First-principles data

With ωB97M-V//r2SCAN+rVV10, we obtain for the reaction Mg* + 2 Cl* + 2 CF3COOH(g) → Mg vacancy + Mg(CF3COO)2(g) + 2 HCl(g) at a top Mg atom (originally bonded to 5 Cl) on MgCl2(10-14) slab (1.56 nm² cell) (remark: r2SCAN+rVV10 missed its lab check on which materials etch) an overall energy of reaction per atom etched of 2.92 eV.
With ωB97M-V//r2SCAN+rVV10, we obtain for the reaction Zr* + 4 F* + 2 PMe3(g) → ZrF4(PMe3)2(g) at the added Zr atom (originally bonded to 6 F) on β-ZrF4(100) with one added ZrF4 unit (1.54 nm² cell) (remark: not checked against measurements) an overall energy of reaction per atom etched of 0.47 eV.
Calculations on the reaction Ga* + 3 F* + 2 Sn(acac)2(g) → Ga vacancy + GaF(acac)2(g) + 2 SnF(acac)(g) at a top Ga atom (originally bonded to 5 F) on amorphous GaF3 (1.39 nm² cell) with HSE06-D3(BJ)//r2SCAN+rVV10 (remark: r2SCAN+rVV10 missed its lab check on which materials etch; one site of one small amorphous model) yield an overall energy of reaction per atom etched of 1.26 eV.
Calculations on the reaction Al* + 3 F* + 2 CH4(g) → Al vacancy + AlF(CH3)2(g) + 2 HF(g) at a top Al atom (originally bonded to 5 F) on AlF3 in the amorphous phase (1.39 nm² cell) with r2SCAN+rVV10 (remark: this method missed its lab check on which materials etch; one site of one small amorphous model) yield an overall energy of reaction per atom etched of 8.19 eV.
Calculations on the reaction Al* + 3 F* + HBr(g) → Al vacancy + AlF2Br(g) + HF(g) at a top Al atom (originally bonded to 2 O and 2 F) on a-Al2O3 surface, F surface density 7.2 nm⁻² (1.11 nm² cell) with r2SCAN+rVV10 (remark: this method missed its lab check on which materials etch; one patch of a glass that a learned potential made; the surface is metastable, as it has a lower form) yield an overall energy of reaction per atom etched of 3.54 eV.
With HSE06-D3(BJ)//r2SCAN+rVV10, we obtain for the reaction In* + 3 F* + 3 H2(g) → In vacancy + InH3(g) + 3 HF(g) at a top In atom (originally bonded to 6 F) on InF3(01-12) (1.17 nm² cell) (remark: r2SCAN+rVV10 missed its lab check on which materials etch) an overall energy of reaction per atom etched of 5.66 eV.
Calculations on the etch reaction NiCl2(s) + PMe3(g) → NiCl2(PMe3)(g) of NiCl2 in its bulk form (R-3m) with ωB97M-V//r2SCAN+rVV10 (remark: only r2SCAN+rVV10 has a lab check's verdict; a structure isn't fully relaxed; another spin state is close in energy) yield an overall energy of reaction per atom etched of 1.30 eV.
With ωB97M-V//r2SCAN+rVV10, we obtain for the reaction Hf* + 4 Cl* + 2 pyridine(g) → Hf vacancy + HfCl4(py)2(g) (py = pyridine) at a top Hf atom (originally bonded to 4 O and 3 Cl) on chlorinated monoclinic HfO2(-111), with 9.2 Cl per nm² (1.31 nm² cell) (remark: not checked against measurements; includes the strain of a crowded layer; may include a rearrangement of the surface) an overall energy of reaction per atom etched of -0.45 eV.